Computed values

monoclinic Sc₄AsTe₂Se₂ (space group C2/m) | WC (remark: doubtful: it includes the strain energy of another functional's geometry) | mixing enthalpy with respect to I4/m Sc₄AsSe₄ and I4/m Sc₄AsTe₄ 20.97 meV/atom